First-principles data

## gaseous VO, name: vanadium monoxide
CCSD(T)//ωB97X-D3(BJ) results
remark: not checked against measurements
first vertical ionization energy: 7.27 eV
VEA: 1.16 eV

## gaseous AsFCl, name: chlorofluoroarsenic
ωB97M-V//ωB97X-D3(BJ) results
remark: not checked against measurements
first vertical ionization energy: 8.93 eV
IE_ad: 8.78 eV
VEA: 1.24 eV
adiabatic electron affinity EA_ad: 1.47 eV
anion vertical electron detachment energy (VEDE): 1.64 eV

## gaseous Cr(CO)3, name: tricarbonylchromium
CCSD(T)//ωB97X-D3(BJ) results
remark: a ground state's spin is unsure
first vertical ionization energy: 6.49 eV
IE_ad: 5.91 eV

## gaseous SeMe(SH), name: methyl(sulfanyl)selenium
B2GP-PLYP-D3(BJ)//ωB97X-D3(BJ) results
remark: not checked against measurements
first vertical ionization energy: 8.85 eV
IE_ad: 8.19 eV
adiabatic electron affinity EA_ad: 0.65 eV
anion vertical electron detachment energy (VEDE): 1.89 eV

## gaseous GaMe(Me-amd), name: (N,N'-dimethylacetamidinato)(methyl)gallium
B2GP-PLYP-D3(BJ)//ωB97X-D3(BJ) results
remark: not checked against measurements
first vertical ionization energy: 6.29 eV
IE_ad: 5.08 eV
VEA: 0.22 eV
adiabatic electron affinity EA_ad: 0.76 eV
anion vertical electron detachment energy (VEDE): 1.24 eV

## gaseous InCpCl2, name: dichloro(cyclopentadienyl)indium
r2SCAN-D4//ωB97X-D3(BJ) results
remark: not checked against measurements
first vertical ionization energy: 8.94 eV
IE_ad (rearranged cation structure): 8.31 eV
VEA: 0.55 eV
adiabatic electron affinity (rearranged anion): 2.07 eV
anion vertical detachment energy (after anion rearrangement): 3.27 eV

## gaseous TiCl2(OEt), name: dichloro(ethoxo)titanium
CCSD(T)//ωB97X-D3(BJ) results
remark: not checked against measurements; a large triples correction
first vertical ionization energy: 8.23 eV
IE_ad: 7.94 eV

## gaseous TeCl(NH2), name: amidochlorotellurium
PBE0-D3(BJ)//ωB97X-D3(BJ) results
remark: not checked against measurements
first vertical ionization energy: 8.51 eV
IE_ad: 8.28 eV
VEA: 0.19 eV
adiabatic electron affinity EA_ad: 1.50 eV
anion vertical electron detachment energy (VEDE): 2.95 eV